Calculated properties

PBEsol predicts that the Pt_Cu defect in Hf4CuZn (space group P4/mmm) (1 in 4) has a mean density of states in a window of roughly ±0.4 eV centred on EF of 0.673 states/eV per atom.
WC predicts that Zn substituting for Ge in A15 Mo3Ge (space group Pm-3n) (1 in 8) has a mean density of states in a window of roughly ±0.4 eV centred on EF of 0.504 states/eV per atom.